Q: What does hybrid DFT (HSE06) give for Ge_Si-C_i in diamond cubic elemental silicon (Fd-3m) (charge -1, spin 1/2, about Cs symmetry, nucleus: Si with 1 C at 1.80 Å, 2 Si at 2.32 Å and 1 Ge at 2.47 Å, 3.02 Å from the atom with the most spin)?
A: The spin density integrated over the atom's Voronoi cell is 0.016 electrons, the s-projected spin magnetization within the atom's PAW sphere is 0.007 electrons, the p-projected spin magnetization within the atom's PAW sphere is 0.004 electrons and the integrated d spin density inside the atomic PAW sphere is 0.001 electrons.